Computed values

HSE06 run on iron gallium oxide Fe9Ga7O24 (P1) finished: calculated bandgap energy = 3.38 eV